Formula  Space group  Functional  Valence-band separation E<sub>v1</sub> − E<sub>v2</sub> [eV]
As1 Fr2 Na1  P6<sub>3</sub>/mmc, #194  r²SCAN+rVV10  0.00